gas-phase dissociative ionization e⁻ + Pd(allyl)2 → Pd(allyl) + allyl⁺ + 2 e⁻ by PBE0-D3(BJ)//ωB97X-D3(BJ) (remark: not checked against measurements) -> 0 K thermochemical threshold energy 11.11 eV
dissociative attachment process e + CH<sub>2</sub>FCN → H⁻ + CHFCN in the gas phase, parent molecule: fluoroacetonitrile by CCSD(T)//ωB97X-D3(BJ) (remark: not checked against measurements) -> 0 K thermochemical threshold energy 3.23 eV
O⁺ fragment ion production via e⁻ + TeOF → TeF + O⁺ + 2e⁻ in the gas phase by B2GP-PLYP-D3(BJ)//ωB97X-D3(BJ) (remark: not checked against measurements) -> 0 K thermochemical threshold energy 17.50 eV
P42/nmc tetragonal Hf<sub>0.5</sub>Zr<sub>0.5</sub>O<sub>2</sub>, Dy on 12.5% of cation sites, compensating O vacancies on 3.12% of O sites, cell and ions relaxed to zero stress, single Hf<sub>14</sub>Zr<sub>14</sub>Dy<sub>4</sub>O<sub>62</sub> SQS cell by r2SCAN+rVV10 (remark: the tetragonal cell is distorted, and is tetragonal only on average; nearer to cubic than to tetragonal) -> Bader charge of Dy (average) 2.21 e, Bader charge of Hf (average) 2.73 e, Bader charge of Zr (average) 2.70 e, Bader charge of O (average) -1.37 e
amorphous SiO<sub>2</sub> with 4.1 OH per 100 Å² of surface, phenylphosphonic acid adsorbed, A = 1.45 nm², P = 10 Pa by transition-state theory on HSE06-D3(BJ)//r2SCAN+rVV10 (remark: not checked against measurements; one patch of a glass that a learned potential made; the slab has a lower form) -> log10 θ<sub>eq</sub> of the intact molecule at 250 °C, neglecting reactions 0.0
Mo(CH<sub>3</sub>NCH<sub>2</sub>) adsorbed on the Mo(321) surface by rev-vdW-DF2 -> q<sub>Bader</sub>(ads) -0.57 e, ΔΦ (after minus before adsorption) at one adsorbate per 1.11 nm² -0.52 eV, top harmonic vibrational frequency of the adsorbed species 2974 cm⁻¹
rearranged form of amorphous HfO2 with F, after adsorbing 5.0 HF per nm², removal of one surface atom as HfF4(g), 1.20 nm² cell by r2SCAN+rVV10 (remark: not checked against measurements; a rebuilt layer, which a real surface needn't reach; an upper bound; one patch of a glass that a learned potential made) -> E<sub>removal</sub> (easiest site found, any ligands from the surface) 5.26 eV
Si(100)-2×1 surface saturated with H–Si–Si–OH dimers, all oriented the same way within a row, C atom (in C2H6N; bonded to 3 H and N; one of 2 alike) of reacted Sn(NMe2)4 (split into C6H19N3Sn (with H from the slab, on Si) and C2H6N (on Si)), adsorption density 0.85 nm⁻² by r2SCAN on r2SCAN+rVV10 geometries (remark: other products may be lower) -> ground-state partial charge on C from Bader analysis 0.36 e, Bader atomic charge q(C) in the core-hole final state, hole charge counted -0.79 e, Bader electrons gained by the adsorbate upon core-hole creation (overestimates the charge transfer) 0.17, peak-to-peak variation of the initial-state carbon 1s shift among like atoms 0.12 eV
aqueous cleavage of the Si-O bond of Si(CH2Cl)(OH)2-OSiH3 (a cluster model of a low-k film or a silane's monolayer) by F⁻, explicit solvation by 3 further H2O, 1 mol dm⁻³ etchant, by an associative mechanism by LC-ωPBE-D3(BJ)/SMD//B3LYP-D4 (remark: this method missed its lab check) -> maximum Gibbs energy rise from the reactants or any minimum to a later transition state at 25 °C 73.9 kJ/mol, decadic logarithm of the Eyring–Polanyi rate per bond in s⁻¹ at 25 °C with etchant at 1 mol dm⁻³ -0.2
Si-doped polar orthorhombic (Pca2_1) HfO<sub>2</sub> with Si on 6.25% of the cation sites and uncompensated vacancies on 1.56% of the O sites, σ = 0, Hf<sub>30</sub>Si<sub>2</sub>O<sub>63</sub> SQS (one configuration), monodomain, direction 1 = longest axis, direction 3 = +P defined from the fluorite structure by DFT (LDA) (remark: not checked against measurements) -> second-order elastic constant C11 370 GPa, second-order elastic constant C22 400 GPa, second-order elastic constant C33 388 GPa, second-order elastic constant C23 147 GPa, second-order elastic constant C13 124 GPa, second-order elastic constant C12 153 GPa
the gas-phase reaction TeHEt → TeH + Et by PBE0-D3(BJ) (remark: spin-orbit coupling is treated only roughly) -> bond-breaking enthalpy at 298 K 208.5 kJ/mol, entropy of reaction at 298 K and 1 bar 153 J/(mol K)
intermediate of the gas-phase reaction HfCpCl3 + SiH3OSiOSiH3 → Hf(SiCl(OSiH3)2)CpCl2, singlet, with both the old and the new bonds; second reactant: a molecular model of a twofold Si, which is a silylene; surface modeled: silica by ωB97X-D3(BJ) -> Hf–Cl distance (bond broken in the reaction) 2.67 Å, Hf-Cl Mayer bond order (bond broken by the reaction) 0.45, Hf–Si distance (bond formed in the reaction) 2.98 Å, Mayer bond index of the Hf-Si bond that the reaction creates 0.04, Si–Cl distance (bond formed in the reaction) 2.29 Å, Mayer bond index of the Si-Cl bond that the reaction creates 0.75
the gas-phase dissociative ionization e⁻ + SiH3(nPr) → SiH3⁺ + nPr + 2 e⁻ by B2GP-PLYP-D3(BJ)//ωB97X-D3(BJ) (remark: not checked against measurements) -> 0 K thermochemical threshold energy 11.54 eV
bare RuAl (110) substrate, C atom (bonded to 3 H and N; one of 8 alike) of intact adsorbed Zr(NMe2)4, adsorption density 1.00 nm⁻² by RPBE ΔSCF on r2SCAN+rVV10 geometries (remark: its lab check passed, but had no case like this) -> C 1s core-level binding energy (CLBE, Fermi-level reference, aligned to one measured peak) 285.44 eV
O-site F dopant in amorphous InGaZnO (In/Ga/Zn = 3/1/1), O site originally coordinated by Ga (2.00 Å) and three In (2.19, 2.32, 2.34 Å), E<sub>F</sub> at the CBM, referenced to ½F<sub>2</sub> and ½O<sub>2</sub> by DFT-r2SCAN (remark: a learned potential made the glass; not checked against measurements; one site in one model) -> defect formation energy, q = +1 -1.35 eV
Si(001) surface with a 2×1 surface unit cell and H termination, reaction Cl(g) + H* → HCl(g) (abstraction by a radical) at a surface Ge atom next to Ge, 2.36 nm² slab cell by HSE06-D3(BJ)//r2SCAN+rVV10 with a ωB97M-V cluster correction (remark: not checked against measurements) -> reaction energy ΔE, separated reactants → separated products -1.35 eV, E(adsorbed products) − E(separated reactants), before desorption -1.54 eV, energy of desorption of the gaseous product 0.19 eV